Computed values

crystal	symmetry	system	theory	remark	result
Ru(CH3C(O)CHC(CH2)O)(acac) adsorbed on Ru(10-15)	-	acac: acetylacetonate	optB88-vdW//rev-vdW-DF2	the same calculation in rev-vdW-DF2 missed its lab check	formation energy referenced to solid Ru and gas-phase CH4, H2O and H2 6.55 eV
non-crystalline InGaZnO4	-	O atom (neighbours Zn at 1.87 Å (which has 4 O), In at 2.07 Å (6 O), In at 2.18 Å (5 O), In at 2.60 Å (6 O)), sample 2, generated by quenching, no defect introduced, smeared by 1 eV, energy axis anchored to the peak position measured for ZnO	r2SCAN with half a core hole	not checked against measurements; a learned potential made the glass	oxygen K-edge photoabsorption cross section at peak 1 of 3 1.13 Mb; oxygen K-edge photoabsorption cross section at peak 2 of 3 0.77 Mb; maximum cross-section of the 3rd of 3 peaks in the O K-edge absorption spectrum 0.89 Mb
aqueous cleavage of the Ga-O bond of Ga(OH)2(H2O)-OSn(OH)3 (a cluster model of an oxide of In, Ga, Zn or Sn, such as IGZO or ITO) by H2O2 (keeping its O-O bond)	-	1 M etchant, 3 more waters treated explicitly, bond from the metal to the incoming group forms first	ωB97M-V/C-PCM//B3LYP-D4	this method missed its lab check; includes the metal's uptake of water; the metal may hold too few waters; forms with a further bridge, which can be much lower, were left out	G(reactant complex) − G(separated reactants) at 25 °C -58.0 kJ mol⁻¹; ΔG‡(TS1) vs. separated reactants (Ga–O formation + H transfer, 25 °C) -30.7 kJ mol⁻¹; relative Gibbs energy ΔG of the intermediate (bond uncleaved, incoming non-water group bound to the metal, 25 °C, separated reactants as zero) -70.9 kJ mol⁻¹; free energy of the second transition state (Ga–O bond breaking) relative to the isolated reactants at 25 °C -4.1 kJ mol⁻¹; product-complex free energy at 25 °C, referenced to the free reactants -27.7 kJ mol⁻¹
isolated neutral He–Br atom pair	-	lowest state found, referenced to the free atoms	scalar-relativistic Hartree-Fock	not checked against measurements	interaction energy ΔE_int at 0.07 Å 8452.6 eV; interaction energy ΔE_int at 0.1 Å 4952.8 eV; interaction energy ΔE_int at 0.125 Å 3449.1 eV; interaction energy ΔE_int at 0.15 Å 2505.5 eV; interaction energy ΔE_int at 0.2 Å 1432.5 eV; interaction energy ΔE_int at 0.25 Å 890.9 eV
Re(0001) with 1.0 Br/nm² on the terrace	-	etch step *ReBr + *Br → ReBr2(g) (the Re is an adatom, and takes Br from the terrace), periodic surface cell, 1.05 nm² in area	RPBE//r2SCAN+rVV10	not checked against measurements	ΔE_rxn (to adsorbed products) 0.33 eV
aqueous Si(C2H5)(OH)2-OSiH3	-	before any attack on the bond shown by the dash	B3LYP-D4/C-PCM	-	Si–O(leaving group) distance 1.635 Å
amorphous In-Ga oxide (In:Ga = 1:1)	-	In atom (bonded to 6 O; 3.23 Å from the defect) at an O vacancy holding one H (charge +1; as H on metal; the missing O was bonded to 1 In and 2 Ga; nearest metals Ga at 1.8 Å, In at 2.0 Å, Ga at 2.7 Å, Ga at 3.0 Å and In at 3.2 Å)	r2SCAN meta-GGA	such values missed their lab check, which had only other elements; a learned potential made the glass	¹¹⁵In nuclear quadrupole coupling constant (C_Q) 181 MHz; quadrupolar asymmetry 0.71
a-InGaO (In:Ga = 2:1)	-	In atom (bonded to 6 O; 3.62 Å from the defect) at interstitial H (charge -1; as H on metal; nearest metals In at 1.9 Å, Ga at 2.4 Å, In at 2.6 Å, Ga at 2.9 Å and In at 3.0 Å)	r2SCAN meta-GGA	such values missed their lab check, which had only other elements; a learned potential made the glass; usually not the lowest form at this charge	¹¹⁵In nuclear quadrupole coupling constant (C_Q) 229 MHz; quadrupolar asymmetry 0.69
gas-phase reaction MoOF4 + Si(NH2)4 → MoO(NH2)F3 + SiF(NH2)3	-	second reactant: a molecular model of an amino group; surface modeled: silicon nitride	transition-state theory with Eckart tunneling on PW6B95-D3(BJ)//ωB97X-D3(BJ)	not checked against measurements; overstated, as the saddle lies below the reactants	log10 k_HPL at 100 °C (k in cm³/molecule/s) -13.6; log10 k_HPL at 200 °C (k in cm³/molecule/s) -13.8; log10 k_HPL at 300 °C (k in cm³/molecule/s) -14.0; log10 k_HPL at 400 °C (k in cm³/molecule/s) -14.1
silicon(IV) oxide	P3_121	α-quartz, under hydrostatic tension	r2SCAN meta-GGA	the structure may change to another form before the highest stress; on a coarse k-mesh that may miss the band edges	band gap at the r2SCAN maximum stress 2.06 eV
hafnium(IV) oxide	Pca2_1	complex formed by an O vacancy defect and O-site C (v_O–C_O), lowest-energy configuration for each charge state	DD-r2SCAN	not checked against measurements	lowest principal value of the force dipole tensor at defect charge q = 0 (positive when it dilates the crystal) -4.8 eV; intermediate eigenvalue of the elastic dipole tensor in charge state 0 (positive for lattice expansion) 10.0 eV; largest eigenvalue of the defect force-dipole tensor at charge 0 (positive when the defect expands the lattice) 15.9 eV
gas-phase reaction BCl2(SH) → BCl2 + SH	-	-	PBE0-D3(BJ)	-	B-L bond length in the reactant (L = leaving ligand, bound through S) 1.787 Å; total Mayer-Wiberg bond order to the leaving ligand 1.32; compliance-based force constant of the bond that breaks 344 N/m; net Bader charge on the leaving group in the reactant -0.55 e; vertical electronic dissociation energy (unrelaxed fragments) 448 kJ mol⁻¹
gas-phase reaction Ti(NMe2)4 + H2O → Ti(NMe2)3(OH) + HNMe2	-	-	transition-state theory on r2SCAN-D4//PBE0-D3(BJ)	not checked against measurements; the barrier from the reactants' complex may be much higher	decadic logarithm of the rate per molecule (s⁻¹) at T = 200 °C with 100 Pa of the co-reactant 2.3; decadic logarithm of the rate per molecule (s⁻¹) at T = 300 °C with 100 Pa of the co-reactant 2.3; decadic logarithm of the rate per molecule (s⁻¹) at T = 400 °C with 100 Pa of the co-reactant 2.3
ZrN	Fm-3m	interstitial H, most stable site, H next to 4 Zr and 4 N, H taken from H2 gas	RPBE on rescaled r2SCAN geometries	not checked against measurements	heat of solution without zero-point correction 1.53 eV; solution energy including r2SCAN zero-point energy 1.65 eV
an adatom of O on free-standing monolayer WSe2 (2H) under 4% biaxial tension	-	-	dielectric-dependent range-separated hybrid r2SCAN	depends on the cell's size; the same atoms are lower as another defect; a charge is only barely stable; such values missed their lab check	(0/-1) charge transition level above the VBM 1.95 eV; (0/-1) charge transition level below the CBM 0.00 eV; vacuum-aligned ε(0/-1) -3.90 eV
aqueous-phase scission of the silicon–oxygen bond in SiF3-OSi(OSiH3)3 (a molecular model for SiO2) by H3PO4	-	plus 3 explicit H2O, etchant conc. 1 M, proceeding associatively	LC-ωPBE-D3(BJ)/SMD//B3LYP-D4	this method missed its lab check; the change with temperature is unreliable	log10 of the Eyring rate constant per bond (s⁻¹) at 80 °C and 1 M etchant 4.0; log10 of the Eyring rate constant per bond (s⁻¹) at 160 °C and 1 M etchant 3.6
non-crystalline TiO2 with 4.1 surface OH groups per square nanometer	-	reaction [C6H6N]* + Ru(tmm)(CO)3 → [C6H6N]Ru(tmm)(CO)2* + CO (Ru(tmm)(CO)3 = tricarbonyl(trimethylenemethane)ruthenium) at a full inhibitor layer of aniline (bound by aniline + OH* → C6H6N* + H2O; 2.7 per nm²), less one molecule per cell,, 1.46 nm² slab cell, gas phase at 10 Pa	transition-state theory on r2SCAN+rVV10	not checked against measurements; from a constrained structure, not a true saddle; one patch of a glass that a learned potential made; with estimated vibrations	log10(r_net / s⁻¹) per site at 150 °C, competing reactions neglected -15.0; log10(r_net / s⁻¹) per site at 250 °C, competing reactions neglected -12.3; log10(r_net / s⁻¹) per site at 350 °C, competing reactions neglected -10.5
CH2OH* dissociation to HCHO* + H* at the (211) surface of iridium	-	-	r2SCAN+rVV10//rev-vdW-DF2	the same calculation in rev-vdW-DF2 missed its lab check	ETS − EIS, with the adsorbed reactant as initial state 0.63 eV
clean (100) facet of the cubic polymorph of TaN (distorted structure)	-	C atom (in CF2; bonded to 2 F, and to Ta of the surface) of reacted CF4 (split into CF2 (on Ta) and 2 × F (on Ta)), at a coverage of 0.65/nm²	RPBE ΔSCF on r2SCAN+rVV10 geometries	not checked against measurements; the thin slab distorts; the surface is metastable, as it has a lower form; the slab is probably too thin, so it may be 0.4 eV off; other products may be lower	C 1s binding energy shift relative to C bonded to 4 F in gas-phase CF4, with the work function of the adsorbate-free surface added -12.02 eV
gas-phase ion-pair dissociation e⁻ + RuOBr4 → RuOBr3⁺ + Br⁻ + e⁻	-	-	CCSD(T)//ωB97X-D3(BJ)	not checked against measurements; some of this molecule's thresholds have a large triples correction	0 K thermochemical limit for the reaction 7.22 eV
the aqueous cleavage of the Si-O bond of SiF3-OSiF3 (a cluster model of SiO2) by water	-	3 further explicit waters, in pure water, associative path	ωB97M-V/SMD//B3LYP-D4	this method missed its lab check	electronic energy change on forming the reactant complex from the isolated reactants -33.0 kJ mol⁻¹; electronic energy of the first saddle point (Si–O bond formation) measured from the separated reactants -33.1 kJ mol⁻¹; electronic energy of intermediate 1 (adduct) referenced to the infinitely separated reactants -60.7 kJ mol⁻¹; electronic energy change from the isolated reactants to transition state 2 (hydrogen transfer) -56.1 kJ mol⁻¹; electronic energy change on forming the second intermediate (an adduct) from the isolated reactants -66.8 kJ mol⁻¹; third-transition-state electronic energy ΔE measured from the isolated reactants (Si–O bond scission accompanied by H transfer) -30.5 kJ mol⁻¹
a-Ta2O5 (4.7 OH/nm²) after the reaction O-H* + Ru(tmm)(CO)3 → O-Ru(CO)3(tmm·H)*	-	reaction Ru(CO)3(tmm·H)* + H2 → RuH(CO)3* + tmm·H2, 1.27 nm² of surface per supercell	HSE06-D3(BJ)//r2SCAN+rVV10	not checked against measurements; one patch of a glass that a learned potential made; the slab has a lower form	reaction barrier from the adsorbed state 1.39 eV; ΔETS (vs. separated reactants) 1.07 eV; ΔE, separated reactants → adsorbed products -1.02 eV; net reaction energy with reactants and products at infinite separation 0.22 eV; ΔE_des (gaseous product) 1.24 eV
bare AlN(10-10)	-	surface Al atom (bonded to 3 N, and to Cl of the adsorbate; level with the adsorbate-free surface's top heavy atom; Al-N 1.84 to 1.92 Å, Al-adsorbate Cl 2.28 Å; one of 2 alike) beside intact adsorbed ZrCl4, coverage 1.08 per nm²	HSE06 ΔSCF on r2SCAN+rVV10 geometries	its lab check passed, but had no case like this	XPS chemical shift of Al 2p3/2 from the substrate component 1.29 eV
the reaction HCOOH* + F* → HCOO* + HF* on Mo(110) precovered with 7.1 F per nm²	-	1.12 nm² cell	harmonic transition-state theory on optB88-vdW//rev-vdW-DF2	the same calculation in rev-vdW-DF2 missed its lab check on clean surfaces' barriers; the layer rearranges into a higher form than its reference, and a lower one may exist	200 °C forward rate constant per site at unit coverages, log10(k/s⁻¹) 9.0; 300 °C forward rate constant per site at unit coverages, log10(k/s⁻¹) 9.6; 400 °C forward rate constant per site at unit coverages, log10(k/s⁻¹) 10.1
alpha-diarsenic tritelluride	C2/m	As-site W (W_As), 4i Wyckoff site, 6 Te neighbours, mean distance 2.87 Å	r2SCAN+rVV10 with HSE06 band edges	a charge may not be stable; such peaks were too low in GaN; this method missed its lab check on levels	luminescence peak if a centre of charge +2 captures an electron radiatively 0.47 eV
COOH adsorbed on Al-terminated θ-CuAl2(001)	-	-	optB88-vdW//rev-vdW-DF2	the same calculation in rev-vdW-DF2 missed its lab check	formation energy taking H2O(g), CH4(g) and H2(g) as reference states 0.98 eV
tetragonal (P4mm) KNbO3(001) sandwiched between short-circuited Ag(001) electrodes	-	17 cation planes thick, ending in NbO2, fcc Ag strained to fit the film, abrupt single-domain model, polarity named as it started	TASK on r2SCAN+rVV10 geometries	not checked against measurements; the film lost most of its polarization as it relaxed; sensitive to the k-mesh; carriers spilled into the film in r2SCAN+rVV10, so barriers and fields reflect a pinned band edge, not the interface; rough, as the potential in the film isn't linear	electric field in the film perpendicular to the interfaces (positive in the polarisation direction) 0.2 MV/cm
Al,F-codoped t-HfO2 (P42/nmc) with 12.5% Al on the cation sublattice and 6.25% F on the anion sublattice	-	fully relaxed Hf28Al4O60F4 supercell, one special quasi-random structure	HSE06 on r2SCAN+rVV10 geometries	not checked against measurements; the tetragonal cell is distorted, and is tetragonal only on average	computed Eg (counting any defect levels) 6.1 eV
reaction CH2CH* + O* → CH2C* + OH* on the Rh(111) surface	-	-	harmonic transition-state theory on rev-vdW-DF2	this method missed its lab check on barriers	200 °C forward rate constant per site at unit coverages, log10(k/s⁻¹) 2.5; 300 °C forward rate constant per site at unit coverages, log10(k/s⁻¹) 4.4; 400 °C forward rate constant per site at unit coverages, log10(k/s⁻¹) 5.8; log₁₀(k_−1/s⁻¹), reverse step, per site with θ = 1 for each reacting adsorbate, T = 300 °C 2.7
pristine Cu(111)	-	In atom (in CH3In; bonded to C, and to 3 Cu of the surface) of reacted InMe3 (split into CH3In (on Cu) and 2 × CH3 (on Cu)), at a coverage of 1.14/nm²	RPBE ΔSCF on r2SCAN+rVV10 geometries	not checked against measurements; other products may be lower	core-level In 3d5/2 binding-energy shift (relative to In bonded to 3 C in gaseous InMe3, after adding the adsorbate-free surface's work function) -1.67 eV
the reaction Al(N(CH3)2)2F* → Al(N(CH3)2)2* + F* on Al/Co-terminated CoAl(110)	-	-	harmonic transition-state theory on rev-vdW-DF2	this method missed its lab check on barriers	base-10 logarithm of the forward reaction rate constant in s⁻¹ at 200 °C 4.1; base-10 logarithm of the forward reaction rate constant in s⁻¹ at 300 °C 5.8; base-10 logarithm of the forward reaction rate constant in s⁻¹ at 400 °C 6.9; log₁₀(k_−1/s⁻¹), reverse step, per site with θ = 1 for each reacting adsorbate, T = 300 °C 12.4; log10 of the reactive sticking coefficient at 300 °C 0.0
Ru2Si	Pnma	interstitial N	PBEsol + defect scattering theory	not checked against measurements	isotropic average of the dilute-limit defect resistivity per at.% 28.9 μΩ cm per at.%